First-principles data

cubic IrAl (Pm-3m), N interstitial, in equilibrium with NH$_{3}$ and H$_{2}$ at 1 bar each, compound phases excluded; r2SCAN+rVV10 on rescaled r2SCAN geometries (remark: not checked against measurements; the real crystal is probably full of vacancies, unlike this ideal one); log₁₀ solubility of N (N/host atomic ratio) at 100 °C: -51.1; log₁₀ solubility of N (N/host atomic ratio) at 400 °C: -27.4; log₁₀ solubility of N (N/host atomic ratio) at 800 °C: -16.2
cubic Fe (Im-3m), N bound to a monovacancy, FM, with equilibrium vacancies, at 1 bar N$_{2}$, compound formation neglected; RPBE (remark: not checked against measurements); log₁₀ solubility of N (N/host atomic ratio) at 100 °C: -25.5; log₁₀ solubility of N (N/host atomic ratio) at 400 °C: -15.8; log₁₀ solubility of N (N/host atomic ratio) at 800 °C: -11.2
cubic Pd (Fm-3m), N bound to a monovacancy, exposed to N$_{2}$ gas at 1 bar, equilibrium vacancy population, compound formation suppressed; RPBE on rescaled r2SCAN geometries (remark: not checked against measurements; run without spin, though r2SCAN would give the crystal moments); log₁₀ solubility of N (N/host atomic ratio) at 100 °C: -35.4; log₁₀ solubility of N (N/host atomic ratio) at 400 °C: -21.2; log₁₀ solubility of N (N/host atomic ratio) at 800 °C: -14.6
cubic V (Im-3m), N bound to a monovacancy, equilibrated vacancies, P_NH$_{3}$ = P_H$_{2}$ = 1 bar, provided no compound phase forms; r2SCAN+rVV10 on rescaled r2SCAN geometries (remark: not checked against measurements; run without spin, though r2SCAN would give the crystal moments; a site further from the vacancy may bind it more; beyond the dilute limit, so only a formal value); log₁₀ solubility of N (N/host atomic ratio) at 100 °C: 0.6; log₁₀ solubility of N (N/host atomic ratio) at 400 °C: 1.2; log₁₀ solubility of N (N/host atomic ratio) at 800 °C: 1.7
hexagonal Hf (P6$_{3}$/mmc), N interstitial, P_N$_{2}$ = 1 bar, solid solution only, compounds not considered; r2SCAN+rVV10 on rescaled r2SCAN geometries (remark: the same calculation in r2SCAN missed its lab check on heats of solution; beyond the dilute limit, so only a formal value); log₁₀ solubility of N (N/host atomic ratio) at 100 °C: 55.8; log₁₀ solubility of N (N/host atomic ratio) at 400 °C: 28.9; log₁₀ solubility of N (N/host atomic ratio) at 800 °C: 16.6
cubic Ir (Fm-3m), N bound to a monovacancy, equilibrated vacancies, P_NH$_{3}$ = P_H$_{2}$ = 1 bar, provided no compound phase forms; DFT-r2SCAN (remark: not checked against measurements); log₁₀ solubility of N (N/host atomic ratio) at 100 °C: -57.8; log₁₀ solubility of N (N/host atomic ratio) at 400 °C: -31.1; log₁₀ solubility of N (N/host atomic ratio) at 800 °C: -18.5
cubic Al$_{3}$Sc (Pm-3m), N interstitial, P_N$_{2}$ = 1 bar, solid solution only, compounds not considered; r2SCAN+rVV10 on rescaled r2SCAN geometries (remark: not checked against measurements; beyond the dilute limit, so only a formal value); log₁₀ solubility of N (N/host atomic ratio) at 100 °C: 6.0; log₁₀ solubility of N (N/host atomic ratio) at 400 °C: 1.3; log₁₀ solubility of N (N/host atomic ratio) at 800 °C: -0.8
cubic Al (Fm-3m), N interstitial, P_N$_{2}$ = 1 bar, solid solution only, compounds not considered; PBEsol on rescaled r2SCAN geometries (remark: the same calculation in r2SCAN missed its lab check on heats of solution; beyond the dilute limit, so only a formal value); log₁₀ solubility of N (N/host atomic ratio) at 100 °C: 7.4; log₁₀ solubility of N (N/host atomic ratio) at 400 °C: 2.2; log₁₀ solubility of N (N/host atomic ratio) at 800 °C: -0.2
Nb (Im-3m), N trapped at a vacancy, vacancies in equilibrium, under 1 bar each of NH3 and H2, if no compound forms; r2SCAN+rVV10 on rescaled r2SCAN geometries (remark: not checked against measurements); log₁₀ solubility of N (N/host atomic ratio) at 100 °C: -2.0
tetragonal CuAl$_{2}$ (I4/mcm), N interstitial, P_N$_{2}$ = 1 bar, solid solution only, compounds not considered; PBEsol on rescaled r2SCAN geometries (remark: not checked against measurements; beyond the dilute limit, so only a formal value); log₁₀ solubility of N (N/host atomic ratio) at 100 °C: 12.2; log₁₀ solubility of N (N/host atomic ratio) at 400 °C: 4.5; log₁₀ solubility of N (N/host atomic ratio) at 800 °C: 1.0
TaC (Fm-3m), interstitial N, under 1 bar of N2, if no compound forms; PBEsol on rescaled r2SCAN geometries (remark: not checked against measurements); log₁₀ solubility of N (N/host atomic ratio) at 100 °C: -57.1; log₁₀ solubility of N (N/host atomic ratio) at 400 °C: -33.6; log₁₀ solubility of N (N/host atomic ratio) at 800 °C: -22.6
cubic RuAl (Pm-3m), N interstitial, in equilibrium with NH$_{3}$ and H$_{2}$ at 1 bar each, compound phases excluded; PBEsol on rescaled r2SCAN geometries (remark: not checked against measurements); log₁₀ solubility of N (N/host atomic ratio) at 100 °C: -16.3; log₁₀ solubility of N (N/host atomic ratio) at 400 °C: -8.5; log₁₀ solubility of N (N/host atomic ratio) at 800 °C: -4.6